| Crystal | Space group | System | Method | Static permittivity | lab value |
|---|---|---|---|---|---|
| monoclinic Al2S3 | Cc | - | r2SCAN | 7.8 | - |
| Cs3KH4O4 | P1 | - | PBEsol | 12.2 | - |
| chalcopyrite CuBS2 | - | +2% (110) biaxial strain | r2SCAN | 9.3 | - |
| tetragonal AlCd2NaS4 | I-42m | - | r2SCAN | 7.8 | - |
| rhombohedral ordered Mg0.4Zn0.6Se | R3m | - | PBEsol | 9.1 | - |
| orthorhombic ordered Cd0.25Zn0.75S | Amm2 | +0.8% (001) biaxial strain | PBEsol | 9.4 | - |
| Cs4Na3LiSe4 | I-42m | - | PBEsol | 9.6 | - |
| wolframite-type MoMgO4 | - | - | r2SCAN | 14.5 | MoMgO4 (C2/m): static permittivity = 7.07 (ceramic, microwave frequency) |
| Al4CO4 | Cmc21 | +2% uniaxial strain along [010] | PBEsol | 6.3 | - |
| orthorhombic As2GeO5 | Cmc2_1 | - | PBEsol | 10.8 | - |
| orthorhombic Zn4BeSe3Te2 | Imm2 | -1.5% [010] uniaxial strain, lateral dimensions fixed | r2SCAN | 9.6 | - |
| hexagonal SrCsCO3F | P-6m2 | +0.75% (11-20) biaxial strain | r2SCAN | 6.7 | - |
| orthorhombic ordered Ba0.5Sr0.5SbO2Cl | Amm2 | - | r2SCAN | 11.0 | - |
| CdSc2O4 | P-42m | - | PBEsol | 7.9 | - |
| tetragonal B5N4P | I-4 | - | PBEsol | 8.0 | - |
| monoclinic Bi2SrBaS5 | Cm | - | PBEsol | 38.0 | - |